Crystal  System  Method  Density of states within about 0.4 eV of the Fermi level [states/eV per atom]  Spin polarisation near the Fermi level [%]  Net spin moment of the cell [μB]  Largest spin moment on one atom [μB]
niggliite (PtSn)  Mn on the Pt site, 25% Mn  HSEsol  0.339  -0.33  3.894  4.203